DFT results

With r2SCAN, we obtain for RhPd<sub>4</sub>Pt<sub>15</sub> in No. 123 an average QTAIM charge of Rh of 0.33 e, an average QTAIM charge of Pd of 0.19 e and an average QTAIM charge of Pt of -0.07 e.
With r2SCAN, we obtain for LiNiCr<sub>4</sub>Se<sub>8</sub> in No. 216 an average QTAIM charge of Li of 0.87 e, an average QTAIM charge of Ni of 0.64 e, an average QTAIM charge of Cr of 1.25 e and an average QTAIM charge of Se of -0.82 e.
Calculations on Ag2CO3 in C2/c with r2SCAN yield an average QTAIM charge of Ag of 0.69 e, an average QTAIM charge of C of 2.36 e and an average QTAIM charge of O of -1.25 e.
With r²SCAN+rVV10, we obtain for RbInZrBr<sub>6</sub> in No. 163 an average QTAIM charge of Rb of 0.86 e, an average QTAIM charge of In of 0.79 e, an average QTAIM charge of Zr of 2.27 e and an average QTAIM charge of Br of -0.65 e.
Calculations on BaLaMnN<sub>4</sub> in No. 11 with r2SCAN yield an average QTAIM charge of Ba of 1.51 e, an average QTAIM charge of La of 1.96 e, an average QTAIM charge of Mn of 1.57 e and an average QTAIM charge of N of -1.26 e.
With r²SCAN+rVV10, we obtain for TlInGe<sub>2</sub>Br<sub>8</sub> in No. 2 an average QTAIM charge of Tl of 0.72 e, an average QTAIM charge of In of 1.51 e, an average QTAIM charge of Ge of 1.00 e and an average QTAIM charge of Br of -0.53 e.
Calculations on SrLa2Fe6Si6 in I4/mmm with r2SCAN yield an average QTAIM charge of Sr of 1.36 e, an average QTAIM charge of La of 1.49 e, an average QTAIM charge of Fe of -0.02 e and an average QTAIM charge of Si of -0.71 e.
Calculations on HfPdCuZn in No. 216 with r2SCAN yield an average QTAIM charge of Hf of 1.69 e, an average QTAIM charge of Pd of -1.19 e, an average QTAIM charge of Cu of -0.57 e and an average QTAIM charge of Zn of 0.07 e.